DFT results

Compound; Symmetry; System; Functional; Mean radial displacement of the defect's first coordination shell (positive outward) [Å]; max. displacement of host atoms [Å]
Zr2Nb3CN4; Cm; neutral antisite Nb on the Zr sublattice (next to 6 N), cell size N_atoms = 30; PBEsol; 0.007; 0.114
Hf2Ti2NbN5; Cm; neutral antisite Ti on the Hf sublattice (site 2 of 2), cell size N_atoms = 30; PBEsol; -0.028; 0.074
δ-molybdenum mononitride; P63mc; neutral Mo vacancy (site 1 of 2), cell size N_atoms = 32; r2SCAN; 0.005; 0.171
MgZn2O3; P3m1; neutral O vacancy (site 4 of 6), cell size N_atoms = 36; PBEsol; -0.227; 0.319
SnPt2Se6; R-3; neutral antisite Sn on the Se sublattice, cell size N_atoms = 36; PBE+D3(BJ); 0.023; 0.153
TiHfCN; R3m; neutral N vacancy, 28-atom cell; r2SCAN; 0.072; 0.106
Sn2Ge3Se3Te2; Cm; neutral Sn-on-Ge antisite (site 1 of 3), 30-atom cell; PBEsol; 0.093; 0.115
InGaO3; R-3; neutral antisite In on the Ga sublattice, cell size N_atoms = 40; PBE; 0.115; 0.150
ordered Ga0.5Al0.5N; P3m1; neutral Al vacancy (site 2 of 3), cell size N_atoms = 48; PBE; 0.239; 0.240
WTaSe3Te; P3m1; neutral W vacancy, cell size N_atoms = 24; PBE+D3(BJ); 0.017; 0.095
Al2TaNbO8; Cm; neutral O vacancy (site 8 of 8), 36-atom cell; PBEsol; 0.022; 0.068
SnSi5C6; R3; neutral Si vacancy (site 3 of 3), cell size N_atoms = 24; PBE; 0.238; 0.241
Sr2HfTiO6; I4/m; neutral antisite Hf on the Ti sublattice, cell size N_atoms = 40; PBEsol; 0.077; 0.144
ordered In0.75Ga0.25N; P3m1; neutral In vacancy (site 2 of 3), cell size N_atoms = 32; PBE; 0.201; 0.324
half-Heusler TiPtGe; F-43m; neutral antisite Ge on the Pt sublattice, cell size N_atoms = 24; PBE; 0.046; 0.048
GeSi2; C2/m; neutral Si vacancy (site 2 of 4), cell size N_atoms = 36; PBE; -0.221; 0.294